First-principles data

clinopyroxene MgGeO₃(001) slab, 7.6 Å thick film
functional: DFT-PBEsol
remark: doubtful: the cells may differ in a second way, such as a distortion that only some of them made, so their differences needn't come from the stated change
surface energy σ: 1.37 J/m^2

Ni2GeSi (P21/m), (001) surface, 5.7 Å film
functional: rev-vdW-DF2
remark: doubtful: it includes the strain energy of another functional's geometry
surface energy σ: 1.58 J/m^2

GdFeO3-type BaZrS₃(100) slab, 10.6 Å thick film
functional: PET-OMat-S (machine-learned potential)
surface energy σ: 0.47 J/m^2

InN(10-10) slab, 9.3 Å thick film
functional: DFT (r2SCAN)
surface energy σ: 1.42 J/m^2